Within MACE-MPA-0 (machine-learned potential), Cu2SiS3 (space group Imm2) (-1.5% biaxial strain in the (010) plane) is found to have an average volume per atom of 17.4 Å^3/atom.
Within MS-PBEl, In3AlP2Sb2 (space group P3m1) is found to have an average volume per atom of 29.3 Å^3/atom.